Computed values

Compound & Symmetry & Case & Functional & Remark & Result \\
\hline
InGaNSb & P3m1 & on the lattice of InAlNSb & PBEsol & doubtful: the k-mesh, or the interpolation on it, may be too coarse & N(E) within ~0.2 eV of EF 0.282 states/eV per atom \\
Nb5Ru & P4/mmm & +1% biaxial strain in the (001) plane & PBEsol & - & N(E) within ~0.2 eV of EF 0.735 states/eV per atom; ΔE vs. the undeformed cell 3.171 meV/atom; avg. in-plane stress (+ = tension) 3.528 GPa \\
TaMo & C2/m & - & WC & - & N(E) within ~0.2 eV of EF 0.624 states/eV per atom \\
Rh3AgCu4 & Cm & - & PBEsol & - & N(E) within ~0.2 eV of EF 1.148 states/eV per atom \\
FeNiAs & P-62m & spins parallel & WC & - & N(E) within ~0.2 eV of EF 1.025 states/eV per atom; spin polarisation near the Fermi level -42.23 %; highest spin magnetic moment among all atomic sites 2.247 Bohr magnetons \\
Mg2VO3 & P-3m1 & - & rSCAN & doubtful: a missing or small moment may come from starting with too little spin, or none & N(E) within ~0.2 eV of EF 0.284 states/eV per atom \\
PdPtNi4B2 & Amm2 & +1.6% biaxial strain in the (001) plane & PBEsol & - & N(E) within ~0.2 eV of EF 0.693 states/eV per atom; ΔE vs. the undeformed cell 4.879 meV/atom; avg. in-plane stress (+ = tension) 4.721 GPa \\
Pd2CuIn & P4/mmm & - & WC & - & N(E) within ~0.2 eV of EF 0.211 states/eV per atom; mean Fermi speed 6.099 10⁵ m/s \\